formula; space group; case; method; remark; result
an extra Cl atom in amorphous TiSi; -; in one cell, at the most stable site, with nearby atoms Ti 2.40, Ti 2.43, Ti 2.44, Ti 2.51, Ti 2.70 Å away, without zero-point energy; RPBE on rescaled r2SCAN geometries; "not checked against measurements; a site's energy may be too low, if the glass itself settled; a most stable site has a host atom moved to another place, and a lower one may have been missed; a learned potential made the glass"; solution energy at the most stable site (per atom, from Cl2 gas) 0.15 eV
SiO2 on (110) silicon; -; "Si atom (bonded to 1 O at 1.72 Å, 1 H at 1.73 Å and 3 Si at 2.32 to 2.36 Å; bonded to the added H; 1.2 Å into the Si from the interface) at interstitial H (charge -1; 2.6 Å into the Si from the interface) in a stack"; r2SCAN ΔSCF on HSE06 geometries; "atoms' shifts narrowly missed their lab check; one small model of the interface; the frozen core made Si's shifts 12% too large in test molecules"; core-level Si 2p binding-energy shift (relative to the same atom without the defect) -1.06 eV
amorphous In-Ga oxide (In:Ga = 1:1); -; "In atom (bonded to 5 O; 3.73 Å from the defect) at an O vacancy with one H 2.1 Å away (charge -1; as H on metal; the missing O was bonded to 2 In and 1 Ga; the metals nearest to the vacant site are Ga at 1.6 Å, In at 2.0 Å, In at 2.2 Å, In at 3.7 Å and Ga at 3.7 Å)"; r²SCAN; "such values missed their lab check, which had only other elements; a learned potential made the glass; it may ionize in a larger cell; metals trap two of the electrons, and in HSE06 such forms are almost never as stable as charge +1"; "quadrupole coupling C_Q of ¹¹⁵In 233 MHz; field-gradient asymmetry η 0.85"
gaseous Mo(NtBu)2Cl2; -; name: bis(tert-butylimido)dichloromolybdenum; binary-encounter-Bethe (BEB) theory on G0W0 levels//ωB97X-D3(BJ); not checked against measurements; "peak total electron-impact ionization cross section 39.1 Å²; electron energy at the peak of the ionization cross section 72 eV"
one Co adatom at the triangular-microfaceted B step of the Ti(0001) surface; -; -; r2SCAN+rVV10; -; energy at the step's foot relative to the terrace -0.707 eV
bare Cu2O(111) surface; -; reacted Si(nPr)Cl3 (split into C3H7Cl2Si (on Cu and O) and Cl (on Cu)), coverage 0.81 per nm²; r2SCAN on r2SCAN+rVV10 geometries; "another termination may be more stable; the surface is metastable, as it has a lower form; includes a rearrangement of the slab; other products may be lower"; shift of the vacuum level by the adsorbate (relative to the adsorbate-free surface) -0.49 eV
a single Zr adatom at a B step (with a triangular microfacet) of Rh(111); -; -; GGA-PBEsol; -; "distance to the nearest Rh atom (at the step's foot) 2.53 Å; Bader charge (at the step's foot) 1.40 e; magnitude of its Hirshfeld spin moment (at the step's foot) 0.00 μB"
cubic trinickel aluminide; Pm-3m, cubic; interstitial I (I_i) diffusion, at rest I takes a site of Al and pushes that atom out; r2SCAN+rVV10 + harmonic transition-state theory on rescaled r2SCAN geometries and vibrations; "not checked against measurements; run without spin, though r2SCAN would give the crystal moments; the lowest interstitial has a host atom off its site, which may take a high barrier to reach; in the undisturbed crystal it would dissolve less, bind to vacancies much more strongly and perhaps move faster; the small cell strains the interstitial, raising its energy; the small cell strains the saddle, raising its energy; one saddle of the network is mostly a move of host atoms, with an assumed prefactor; most of the impurity would be trapped at vacancies, so a measured diffusivity would be lower; reaching this path from the most stable site may cost more"; "log10 of the diffusivity in m²/s (100 °C) -26.1; log10 of the diffusivity in m²/s (400 °C) -18.2; log10 of the diffusivity in m²/s (800 °C) -14.6; activation energy of diffusion (Arrhenius slope at 400 °C) 1.31 eV; log10 of the diffusion prefactor D0 in m²/s (400 °C) -8.4"
monoclinic zirconia; -; Mn_Zr, net spin 4 μB at charge +1 and 3 μB at charge 0; DD-r2SCAN + one-dimensional multiphonon theory with HSE06 coupling; "the spin is unsure; the host also self-traps holes; from an extrapolated curve; near or past the s-wave limit, so it only shows fast capture; such values missed their lab check badly, and real capture can be far faster"; direct multiphonon capture cross-section at 300 K (hole capture at charge 0) 4.4e-14 cm²
F adsorbed on clean AlN(10-10), coverage 8.6 nm⁻²; -; reaction 1/2 F2(g) → F(surface), 0.93 nm² cell; RPBE//r2SCAN+rVV10; "not checked against measurements; a rebuilt layer, which a real surface needn't reach"; mean reaction energy (from 6.5 per nm² up to this coverage) -2.91 eV
amorphous indium-zinc oxide (1:5 In:Zn); -; "O atom (of a hydroxyl; neighbours Zn at 1.97 Å (which has 4 O), Zn at 2.01 Å (4 O), Zn at 2.02 Å (4 O); H at 1.032 Å; 1.03 Å from the defect) at interstitial H (charge +1; as a hydroxyl; nearest metals Zn at 2.3 Å, Zn at 2.3 Å, Zn at 2.6 Å, Zn at 2.6 Å and Zn at 2.7 Å)"; LAK ΔSCF on r2SCAN geometries; "a learned potential made the glass; without the cell's charged background, about 0.2 eV higher per unit of positive charge"; core-level O 1s binding-energy shift (relative to its element's mean in the defect-free film) 1.12 eV
single Ag adatom at a close-packed step on the Ni(100) surface; -; -; r2SCAN+rVV10; this method missed its lab check on barriers; "hopping barrier on the upper terrace 0.410 eV; hopping barrier along the step's foot 0.244 eV; barrier for descending the step by a hop, from its upper edge 0.819 eV; Ehrlich-Schwoebel barrier by a hop (descent saddle less terrace saddle) 0.455 eV; barrier for descending the step by exchange, from its upper edge 1.138 eV; Ehrlich-Schwoebel barrier by exchange (descent saddle less terrace saddle) 0.774 eV"
tetragonal rutile tin dioxide; -; Os_Sn, net spin 3 μB at charge +1 and 2 μB at charge 0; HISS; -; "mass-weighted displacement ΔQ between the charge states (+1/0) 1.46 amu^½ Å; largest displacement of an atom between the charge states (+1/0) 0.07 Å"
Si substituting for Ta in amorphous Ta50Si20N30; -; mean over sites; r²SCAN; "not checked against measurements; a learned potential made the glass; some hops end in hardly any well; sites were chosen for an easy hop of the host's atom"; barrier to hop into a neighbouring Ta vacancy 0.94 eV
intermediate in the gas-phase ligand-exchange reaction Sc(CH3)2Cl + Al(CH3)3 → Sc(CH3)3 + Al(CH3)2Cl; -; singlet, with both the old and the new bonds; ωB97M-V//ωB97X-D3(BJ); not checked against measurements; enthalpy at 298 K relative to the separated reactants -138.2 kJ/mol
Sn(NMe2)4 adsorbed on GaN(0001), with OH on three in four of the top Ga atoms and H2O on the rest; -; coverage 0.95 per nm², intact; r2SCAN+rVV10; "the slab has an unscreened polarization field; the surface is metastable, as it has a lower form"; "shortest hydrogen bond (O-H···N, from the surface's H to the acceptor) 1.91 Å; largest change in Sn-N bond length on adsorption 0.026 Å; largest change in C-N bond length on adsorption 0.013 Å"
amorphous indium-zinc oxide (1:3 In:Zn); -; "O atom (bonded to 1 In and 4 Zn; 2.13 Å from the defect) at interstitial H (charge +1; as a hydroxyl; nearest metals Zn at 2.4 Å, In at 2.5 Å, Zn at 2.5 Å, In at 2.6 Å and Zn at 3.0 Å)"; HSE06 on r2SCAN geometries; "such values missed their lab check; a learned potential made the glass"; quadrupole coupling C_Q of ¹⁷O -2.57 MHz
short-circuited Al(111)/Pca2_1-Hf0.5Zr0.5O2(001)/Al(111) heterostructure; -; 8 cation planes thick, ordered alloy, fcc Al strained to fit the film, abrupt single-domain model, polarization counted from cubic fluorite; self-consistent HSE06 on r2SCAN+rVV10 geometries; "not checked against measurements; the electrode is strained by up to 6.9%; a hybrid is unreliable in the metal"; out-of-plane electric field in the film (negative if it opposes the polarization) 1.0 MV/cm
antiferrodistortive strontium titanate; -; Ir_Ti, net spin 1 μB at charge 0 and 0 μB at charge -1; HSE06; "depends on the cell's size; may include a distortion of the host itself; such values missed their lab check"; emission width at 0 K (electron capture at charge 0) 0.53 eV
SiClN(CH3)2 adsorbed on the Co/Si-terminated CoSi2(110) surface; -; -; rev-vdW-DF2; -; "shortest bond from adsorbate N to surface Si 2.01 Å; shortest bond from adsorbate Si to surface Co 2.35 Å; shortest bond from adsorbate Si to surface Si 2.54 Å; longest C-N bond length within the adsorbate 1.50 Å; N-Si bond length within the adsorbate 1.97 Å; Si-Cl bond length within the adsorbate 2.10 Å"
PbTiO3(001) thin-film capacitor (polar tetragonal P4mm phase) with Co-terminated CoAl(001) electrodes at zero bias (short circuit); -; 16 cation planes thick, ending in TiO2 below and PbO above, CsCl-type CoAl strained to fit the film, abrupt single-domain model, polarized away from the top interface, at the interface that the polarization points toward; r2SCAN+rVV10; not checked against measurements; "areal density of contacts from the film's Ti to the electrode's Al 6.6 per nm²; shortest length of contacts from the film's Ti to the electrode's Al 3.06 Å; mean length of contacts from the film's Ti to the electrode's Al 3.06 Å"
amorphous SiO2 with 4.1 OH per nm²; -; "Al atom (in C4H10AlO; bonded to O and C, and to 2 O of the surface) of the adsorbed product of the step O-H* + AlMe2(OiPr) → O-AlMe(OiPr)* + CH4, coverage 0.69 per nm²"; r2SCAN+rVV10; "one small patch, and a learned potential made the glass; the surface is metastable, as it has a lower form; the product may have lower forms"; "bond length Al-O 1.78 Å; bond length Al-C 1.93 Å; shortest bond length Al-O (to the surface) 1.73 Å; longest bond length Al-O (to the surface) 1.90 Å; height above the adsorbate-free surface's top heavy atom 0.7 Å"
amorphous gallium-zinc oxide (1:2 Ga:Zn); -; random atom, defect-free; r2SCAN ΔSCF; "not checked against measurements; a learned potential made the glass"; "core-level O 1s binding-energy shift (relative to its element's mean in the defect-free film, highest of 56 sites) 1.04 eV; scatter (1σ) of the core-level O 1s binding-energy shift (over 56 sites) 0.42 eV; core-level O 1s binding-energy shift (relative to its element's mean in the defect-free film, mean over the 12 sites where it's bonded to 2 Ga and 1 Zn) 0.09 eV; core-level O 1s binding-energy shift (relative to its element's mean in the defect-free film, mean over the 5 sites where it's bonded to 2 Ga and 2 Zn) 0.27 eV; core-level O 1s binding-energy shift (relative to its element's mean in the defect-free film, mean over the 11 sites where it's bonded to 1 Ga and 2 Zn) -0.33 eV; core-level O 1s binding-energy shift (relative to its element's mean in the defect-free film, mean over the 18 sites where it's bonded to 1 Ga and 3 Zn) 0.15 eV"
the reaction CH3CH(CH3)OH* → CH3C(CH3)OH* + H* on Ru(0001) precovered with 9.8 CO per nm²; -; 1.02 nm² cell; harmonic transition-state theory on r2SCAN+rVV10//rev-vdW-DF2; "the same calculation in rev-vdW-DF2 missed its lab check on clean surfaces' barriers; the barrier may be too high, as the path starts above the reactants' lowest state; the barrier may be too low, as DFT didn't follow the whole path; may be too fast, as any rise to the separated fragments isn't counted"; "log10 of the forward rate constant in s⁻¹ (200 °C) 2.5; log10 of the forward rate constant in s⁻¹ (300 °C) 4.3; log10 of the forward rate constant in s⁻¹ (400 °C) 5.5"